DFT results

formula; space group; system; theory; result
tetragonal Al₂PtRu₃Ti₂; #119; -; PBEsol; "density of states within about 0.2 eV of the Fermi level 0.080 states/eV per atom; shear modulus (Hill average) 124.3 GPa; Young's modulus (Hill average) 315.9 GPa; elastic constant C11 386.9 GPa; elastic constant C12 151.6 GPa; elastic constant C13 148.9 GPa"
rhombohedral IrLa; #166; constrained to the LaCo lattice; r²SCAN; lowest optical phonon at the zone centre (negative if imaginary) 72.17 cm⁻¹